Calculated properties

Ga vacancy close to the interface between an amorphous SiO2 layer and the amorphous InGaZnO4 beneath it, at a depth of 2.6 Å in amorphous InGaZnO4 from interface 1 / TASK (remark: one site in one model; the glass itself may hold the carrier; includes a wider rearrangement of the stack; the same calculation in HSE06 missed its lab check) / (-1/-3) charge transition level above the VBM of amorphous InGaZnO4: 0.61 eV
gaseous Se(OH)(OEt), name: ethoxo(hydroxo)selenium / binary-encounter-Bethe (BEB) theory on G0W0 levels//ωB97X-D3(BJ) (remark: this method missed its lab check) / peak total electron-impact ionisation cross-section: 13.6 Å²
free-standing (011) slab of polar orthorhombic (Pca21) HfO2 with 8 cation layers, bulk P along [001], NH-substituted surfaces (1 O replaced per 37 Å² on each) / HSE06 on r²SCAN+rVV10 geometries (remark: not checked against measurements; the bare film is only metastable; it may have no barrier to the lower form; sensitive to the arrangement of H; only metastable) / ionisation energy minus that of the adsorbate-free film (taken from the bulk valence band edge, mean of both sides): -0.18 eV
vacancy on the C site near the Al2O3-on-4H-SiC(0001) interface, interface 1: Al2O3 on Si-face 4H-SiC(0001), depth in SiC: 4.0 Å, nearest neighbors of site: 4 Si / hybrid DFT (HSE06) (remark: one site in one model; this method missed its lab check) / ε_vert(+1 → 0) − E_VBM of 4H-SiC: 2.33 eV / ionic relaxation energy in charge state 0 after a vertical transition from charge state +1: 0.75 eV / ε_vert(0 → +1) − E_VBM of 4H-SiC: 0.81 eV / ionic relaxation energy in charge state +1 after a vertical transition from charge state 0: 0.77 eV / configuration-coordinate difference ΔQ between the +1 and 0 charge states: 2.2 amu^½ Å
InAlP2 (P-4m2), substitutional boron on the phosphorus site, optimal growth conditions for doping, B at -0.25 eV and P at -0.76 eV on a chemical-potential scale where the pure elements are 0 / r²SCAN with HSE06 band edges (remark: the defect may not keep this charge in a larger cell; not checked against measurements) / charge-state +1 formation energy (EF at the VB maximum): 3.53 eV
initially bare TiN(100), after 5.6 exchanges per nm² of N for O, one impact of a neutral 25 eV Ar atom, normal incidence, aimed 0.1 Å from the highest Ti atom, along a line passing 0.10 Å from Ti 0.2 Å below the top and 1.94 Å from N at the top, slab at 0 K / r²SCAN molecular dynamics (remark: not checked against measurements; one trajectory, not a mean) / E_kin(reflected Ar): 3.04 eV / Ar energy retention on reflection: 12.1 % / Ar reflection angle (from the surface normal): 13 ° / θ_scat of reflected Ar (measured from the incident direction): 167 °
interstitial metal impurity, Sn, in hydrogenated amorphous Si with 10 at.% H, charge state +2, EF at midgap, averaged over the lowest-energy site of each cell / HSE06 on r²SCAN geometries (remark: not checked against measurements; a learned potential made the glass; the glass settled further in some cells) / solution energy relative to a free tin atom: -1.99 eV
amorphous Ga-Zn mixed oxide with a molar Ga-to-Zn ratio of 2:1, Ga atom (bonded to 4 O at 1.82 to 1.91 Å) (the higher in coupling of 2 such), quenched structure 8, no defects / LAK on r²SCAN geometries (remark: such values missed their lab check; a learned potential made the glass) / ⁷¹Ga QCC (C_Q): 18.7 MHz
α-quartz SiO2(10-10) with 7.6 vicinal silanols per nm², etch step (*O)3Si(OH) + HF(g) + H2O(g) → (*O)3SiF + H2O(g) + H2O(g) (HF replacing OH, with H2O as the proton's relay), 1.31 nm² cell / RPBE//r²SCAN+rVV10 (remark: r2SCAN+rVV10 missed its lab check on barriers; the saddle may be that of another motion) / barrier height ΔE‡ above the adsorbed pre-reaction complex: 1.49 eV / ETS (relative to separated reactants): 0.90 eV / reverse activation energy relative to the adsorbed products: 1.50 eV / largest forward energy span between any two states of the reaction profile, including desorption: 1.49 eV
antipolar orthorhombic (Pbca) ZrO2 with N on 3.12% of the anion sites and F on 3.12% of the anion sites, Zr32O60N2F2 cell at its equilibrium lattice parameters / HSE06 on r²SCAN+rVV10 geometries (remark: not checked against measurements) / energy above the polar orthorhombic phase (Pca2_1): -9.2 meV per formula unit
monoclinic ZrO2 (P21/c), Be on Zr's site, charge -1, spin 1/2, about C1 symmetry, nucleus: O with 3 Zr at 2.06 to 2.12 Å, 2.86 Å from the atom with the most spin / hybrid DFT (HSE06) (remark: this charge is never the stable one) / integrated p spin density inside the atomic PAW sphere: 0.010 electrons
4H-SiC, substitutional vanadium on the silicon site neighboring a carbon interstitial, 4H polytype, charge +1, spin 1, on the quasi-cubic site of Si, about C3v symmetry, nucleus: C with 1 C at 1.32 Å and 3 Si at 1.92 Å, 3.07 Å from the atom with the most spin / r²SCAN on HSE06 geometries (remark: the ground state is unsure) / ∫(ρ↑ − ρ↓) dV over the atom's Voronoi cell: 0.091 electrons
Br-terminated Si(111) (one Br per surface Si atom), etch step (*Si)3SiBr + H2O(g) → (*Si)2SiBr(OH) + *SiH (H2O breaking the Si-Si back bond), computational cell spanning 1.15 nm² in the surface plane / r²SCAN+rVV10 / ZPE correction to the activation energy from the adsorbed state: -0.07 eV / ZPE correction to the reactant adsorption energy: 0.03 eV
the gas-phase protolysis CuI + (CH3)3CNH2 → Cu((CH3)3CNH) + HI / PBE0-D3(BJ)//ωB97X-D3(BJ) (remark: the same calculation in ωB97M-V missed its lab check on transition metals' reaction enthalpies) / enthalpy of reaction at 298 K: 181.3 kJ mol⁻¹
sapphire (Al2O3), calcium–vacancy defect pair (Ca_Al–V_Al), charge -3, spin 1/2, about C1 symmetry, nucleus: Al with 6 O at 1.82 to 1.97 Å, 3.86 Å from the atom with the most spin / hybrid DFT (HSE06) / ∫(ρ↑ − ρ↓) dV over the atom's Voronoi cell: 0.011 electrons / s-orbital spin population in the atom's PAW sphere: 0.002 electrons / integrated p spin density inside the atomic PAW sphere: 0.007 electrons / d-orbital spin population in the atom's PAW sphere: 0.005 electrons
clean bixbyite Y2O3(111) surface, surface Y atom (bonded to 5 O, and to 2 F of the adsorbate; 0.8 Å below the adsorbate-free surface's top heavy atom) beside reacted MoF6 (split into F5Mo (on O and Y) and F (on Y)), adsorbate coverage of 0.52 per nm² / PBEsol ΔSCF on r²SCAN+rVV10 geometries (remark: its lab check passed, but had no case like this; other products may be lower; less sure for a transition metal in a compound) / Y 3d5/2 chemical shift referenced to the substrate's own Y 3d5/2 line: 0.40 eV